Fe3Ni2Pt, (110)-oriented film, roughly 7 angstroms thick, using the ordered phase's crystallographic axes, outermost iron atoms replaced by ruthenium by DFT-HSE06 -> net magnetization 1.7 μB/atom
Bi2Te3 (space group R3m), nanosheet, 3-layer-thick film by DFT (LDA) (remark: doubtful) -> ionization potential (IP) 5.1 eV [experiment: Bi2Te3 (R-3m): ionisation energy = 5.3 eV (photoemission threshold)]
C5HfTa3W (space group I4mm) by DFT-HSE06 (remark: doubtful: it includes the strain energy of another functional's geometry) -> E_form -0.6 eV atom⁻¹
MoNiRu(010) (space group P21/m), d_slab = 8.4 Å by DFT-HSE06 -> DOS within ~0.2 eV of EF 0.637 states/eV per atom
MgCoB (space group P4/nmm), (101) surface, 11.9 Å film by DFT-HSE06 -> vacuum work function 4.8 eV
CoRuV6 (space group Pm-3), copper substitutional on cobalt, 1/4 substitution by DFT (LDA) (remark: doubtful: it includes the strain energy of another functional's geometry) -> substitution energy 1.0 eV
full-Heusler AuBa2Sb(110), d_slab = 14.3 Å by DFT-r2SCAN -> calculated smallest valence-to-conduction band gap at the same k-point 0.852 eV
RuCo8S8 (space group I4/mmm) by DFT-r2SCAN -> DOS within ~0.4 eV of EF 0.530 states/eV per atom
LaScAl2 (space group Fm-3m), neutral La vacancy, 32-atom cell by DFT-r2SCAN -> average outward relaxation of the first-neighbor shell around the defect -0.633 Å, maximum host-atom displacement 0.633 Å
Ti5Mo5Ge3Si3 (space group Cm), neutral Si vacancy (next to 1 Ge, 5 Mo and 3 Ti), 32-atom cell, from the pure elements by DFT-PBEsol -> defect formation enthalpy ΔHf 2.8 eV
CdSe4Zn3 (space group Pmm2), lithium substitutional on zinc (site 2 of 2), 1/12 substitution by DFT (LDA) (remark: doubtful: it includes the strain energy of another functional's geometry) -> substitution energy 0.0 eV
CdHg4Se3Te2 (space group Imm2), (100) surface, 4.5 Å film by DFT-r2SCAN -> E_surf 0.2 J/m^2
MgPb3Sn2Te6 (space group P-1), neutral tellurium vacancy (next to 3 Pb and 3 Sn), 36-atom supercell, referenced to the pure elements by AM05 (remark: doubtful: it includes the strain energy of another functional's geometry) -> defect formation enthalpy ΔHf 2.3 eV
Ba2NiZn(11-20) (space group R3m), d_slab = 8.7 Å by WC -> E_surf 0.9 J/m^2
As3MgRh6Si (space group P-6m2), neutral magnesium-on-arsenic antisite, 33-atom supercell, referenced to the pure elements by r2SCAN+SOC (remark: doubtful: it includes the strain energy of another functional's geometry) -> defect formation enthalpy ΔHf 1.0 eV
Al3MoTi2(100) (space group Cmmm), d_slab = 8.1 Å by HSE12 -> DOS within ~0.2 eV of EF 0.267 states/eV per atom